| formula | space group | system | functional | remark | result |
|---|---|---|---|---|---|
| slab of W(110) with preadsorbed O (0.50 ML, 2×1 pattern, threefold hollow positions) and 3.5 Cl atoms subsequently adsorbed per nm² | - | reaction HCl(g) → Cl(surface) + 1/2 H2(g), 1.13 nm² cell | rev-vdW-DF2//r²SCAN+rVV10 | r2SCAN+rVV10 missed its lab check | cumulative average reaction energy up to this coverage, starting from zero -1.51 eV |
| bare monoclinic HfO2(-111) | - | C atom (bonded to O and Co, and to O of the surface) of intact adsorbed dicobalt hexacarbonyl tert-butylacetylene, coverage 0.76 per nm² | r²SCAN ΔSCF on r²SCAN+rVV10 geometries | its lab check passed, but had no case like this; at best metastable, as a reacted form is lower; less sure, as electrons probably drifted into a level that the hole pulls down | EB(C 1s) (adsorbate-free surface E_vac = 0, calibrated to one experimental line) 292.28 eV |
| hydroxylated monoclinic ZrO₂ (1̄11) facet with 4.5 μ-OH groups per nm² | - | C atom (bonded to H and 3 F) of intact adsorbed CHF3, coverage 0.75 per nm² | r²SCAN ΔSCF on r²SCAN+rVV10 geometries | not checked against measurements; less sure, as electrons probably drifted into a level that the hole pulls down | C 1s binding energy shift vs. gaseous CHF₃ (reference C bonded to H and 3 F) -1.49 eV; ΔBE_final(C 1s) vs. C bonded to H and 3 F in gas-phase CHF₃ -1.54 eV |
| clean β-Ga₂O₃(010) slab | - | C atom (bonded to H, 2 C and Hf) of intact adsorbed HfCp(NMe2)3, coverage 0.73 per nm² | PBEsol ΔSCF on r²SCAN+rVV10 geometries | its lab check passed, but had no case like this; the surface is metastable, as it has a lower form; partly dissociated, with a bond stretched by over 18%; a bond of the surface opens | EB(C 1s) (adsorbate-free surface E_vac = 0, calibrated to one experimental line) 289.50 eV |
| non-crystalline SiO₂ having 1.4 free OH groups per nm² of surface | - | one impact of a neutral 25 eV H atom, incident along the normal, on a line that passes 0.34 Å from O 0.6 Å below the top and 1.46 Å from Si 1.2 Å below the top, slab at 0 K, at the moment of the greatest force on the projectile | RPBE on r²SCAN geometries | not checked against measurements; one trajectory, not a mean; a learned potential made the glass | relative potential energy (reference: substrate at rest, projectile far from the surface) 15.27 eV |
| Al2SbAs | P-4m2 | Bi on Al's site, an ordered alloy | HSE06 | spin-orbit coupling matters here, and is left out; a charge may not be stable | (+/2+) double donor level above the valence band 0.15 eV; (+/2+) double donor level below the conduction band 1.19 eV |
| alpha-quartz GeO₂ | - | H_O | DD-RSH-CAM | a charge may not be stable; the host's gap may be too wide; this method missed its lab check | (0/+) donor level below the conduction band 1.95 eV; (−/0) acceptor level below the conduction band 1.81 eV |
| ZrHfO₄ | Pc, #7 | Au_Hf, net spin 1 μB at charge -2 and 0 μB at charge -3 | r2SCAN | it has rearranged away from the named sites; one vibration describes it poorly; such values missed their lab check | S (q = -2, from the q = -3 geometry) 81; energy of the effective phonon mode at charge -2, 1D configuration coordinate for the -2/-3 transition 17 meV; S (q = -3, from the q = -2 geometry) 64; energy of the effective phonon mode at charge -3, 1D configuration coordinate for the -2/-3 transition 17 meV; PL FWHM (0 K, electron capture, initial charge -2) 0.38 eV |
| the aqueous cleavage of the Ta-O bond of TaO(OH)2-OTaO(OH)2 (a cluster model of Ta2O5) by water | - | 4 further explicit waters, in pure water, hydrolysis | ωB97M-V/C-PCM//B3LYP-D4 | this method missed its lab check; the change with temperature is unreliable; the metal has fewer neighbors than in many solids, so may react far more easily than its film; the metal may hold too few waters; ωB97M-V's barriers on metals are below measured ones; forms with a further bridge, which can be much lower, were left out | log10 of the pseudo-first-order Eyring rate constant per bond in s⁻¹ at 80 °C in pure water 0.3; log10 of the pseudo-first-order Eyring rate constant per bond in s⁻¹ at 160 °C in pure water 2.5 |
| Cl/Si(111), coverage 1.3 Cl nm⁻², adsorbed on the clean 2×2 adatom/rest-atom reconstruction | - | 1.53 nm² cell | r²SCAN+rVV10 | from a provisional projection | initial-state average ICOHP of the back bonds to Si left unbroken, for surface Si that gains 1 added Cl neighbors -5.51 eV; ⟨ICOHP⟩ of intact Si–Si backbonds, after modification, surface Si with 1 added Cl -5.66 eV |
| 4H-SiC | - | complex formed by a carbon-on-silicon antisite and a vanadium substitutional on silicon, 4H polytype, charge +1, Cs symmetry, local vibrational mode: the 2nd highest of 6 found about its light atoms, mostly of atoms other than the defect's C, in a phonon gap | HSE06 at r²SCAN's lattice | its lab check passed, but had no case like this; the defect has a further local mode, which wasn't calculated | harmonic frequency 731 cm-1 |
| amorphous In-Ga-O with In:Ga = 3:1 | - | O atom (bonded to 4 In; 3.70 Å from the defect) at an O vacancy holding two H (charge 0; as two H on metals; the missing O was bonded to 3 In and 1 Ga; nearest metals In at 2.1 Å, Ga at 2.2 Å, In at 2.3 Å, In at 2.4 Å and In at 3.3 Å) | HSE06 on r²SCAN geometries | such values missed their lab check; a learned potential made the glass | ¹⁷O NMR quadrupolar coupling parameter C_Q -1.67 MHz |
| Si2N2O | Cmc21 | B on Si's site next to P on Si's site, charge -1, spin 1/2, about C1 symmetry | r²SCAN on HSE06 geometries | this charge is never the stable one | N↑ − N↓ summed over all B atoms 0.06 electrons; N↑ − N↓ summed over all N atoms 0.26 electrons; N↑ − N↓ summed over all O atoms 0.14 electrons; N↑ − N↓ summed over all P atoms 0.41 electrons; N↑ − N↓ summed over all Si atoms 0.12 electrons |
| reaction Rh(acac)(cod)* → Rh(cod)* + acac* on Rh(111) precovered with 5.7 CO per nm² | - | 1.57 nm² cell, acac: acetylacetonate, cod: 1,5-cyclooctadiene | harmonic transition-state theory on r²SCAN+rVV10//rev-vdW-DF2 | the same calculation in rev-vdW-DF2 missed its lab check on clean surfaces' barriers; DFT didn't follow the whole path; the slab's lower magnetic state isn't used; may be too fast, as any rise to the separated fragments isn't counted | log10 of the forward rate constant in s⁻¹ at 200 °C 8.5; log10 of the forward rate constant in s⁻¹ at 300 °C 9.6; log10 of the forward rate constant in s⁻¹ at 400 °C 10.4; log10 of the reactive uptake coefficient at 300 °C, excluding site blocking by the layer 0.0 |
| β-Si₃N₄(0001) terminated with 6.0 NH₂ and 6.0 NH groups per nm² | - | reaction N-SiBr3* + NH3 → N-SiBr2(NH2)* + HBr (co-reactant's ligand exchange; following N-H* + SiBr4 → N-SiBr3* + HBr; the grafted Si is bonded to one NH of the surface), 1.50 nm² cell | RPBE//r²SCAN+rVV10 | r2SCAN+rVV10 missed its lab check on barriers | ΔE‡, largest minimum-to-saddle rise 0.59 eV; energy of the activated complex with the isolated reactants taken as zero 0.74 eV; reverse activation barrier, highest minimum-to-saddle-point rise 0.56 eV; overall ΔE‡ including the desorption step (greatest rise from any state to any that follows it) 0.74 eV |
| alpha-Al2O3 | R-3c | N on O's site next to Si on Al's site, charge +1, spin 1/2, about C1 symmetry, nucleus: O with 1 Si at 1.86 Å and 3 Al at 1.89 to 2.01 Å, 2.56 Å from the atom with the most spin | r²SCAN on HSE06 geometries | - | ¹⁷O CQ 2.64 MHz; N↑ − N↓ in the atom's Voronoi cell 0.035 electrons |